r2SCAN meta-GGA gives Zn substituting for Ga (5-fold site) in SrPtCuGa2 (space group P4/nmm) (12.5% Zn) a D(E) averaged from about 0.4 eV below to about 0.4 eV above E_F of 0.445 states/eV per atom. r2SCAN+rVV10 predicts that Co4Ag5Cu3 (space group P3m1) has a D(E) averaged from about 0.4 eV below to about 0.4 eV above E_F of 0.557 states/eV per atom, a degree of spin polarisation around E_F of -51.90 % and a maximum local spin moment of 2.090 Bohr magnetons. r2SCAN meta-GGA gives a neutral titanium vacancy (VTi) in Co₂IrTi (space group P4/mmm) (32-atom cell) (remark: doubtful: a missing or small moment may come from starting with too little spin, or none) a D(E) averaged from about 0.4 eV below to about 0.4 eV above E_F of 1.154 states/eV per atom. DFT (PBEsol) gives lead replacing hafnium (PbHf) in HfN₄Zr₃ (space group P6̄m2) (1 in 4) a D(E) averaged from about 0.4 eV below to about 0.4 eV above E_F of 0.272 states/eV per atom. HSE06 hybrid DFT gives a neutral molybdenum vacancy (VMo) (8-fold site) in Cr₄Mo₅ (space group I4/mmm) (27-atom cell) a D(E) averaged from about 0.4 eV below to about 0.4 eV above E_F of 0.552 states/eV per atom. DFT-LDA gives boron replacing silicon (BSi) (site 1 of 6) in C₄Ge₃Si₆Sn (space group P1) (1 in 18) a D(E) averaged from about 0.4 eV below to about 0.4 eV above E_F of 0.124 states/eV per atom. r2SCAN+rVV10 predicts that lithium replacing copper (LiCu) in As₄CuLa₂Ni₃ (space group P4̄m2) (1 in 4) has a D(E) averaged from about 0.4 eV below to about 0.4 eV above E_F of 0.376 states/eV per atom. HSE06 hybrid DFT predicts that a neutral cobalt vacancy (VCo) in CoMg₂RuSb₂ (space group C2/c) (24-atom cell) has a D(E) averaged from about 0.4 eV below to about 0.4 eV above E_F of 0.339 states/eV per atom and a degree of spin polarisation around E_F of 10.53 %.